{"compound": "Mg3Se2S", "space_group": "Pm, #6", "method": "GGA-PBEsol", "remark": "doubtful", "orientationally averaged effective hole mass (harmonic average) [m₀]": 0.611}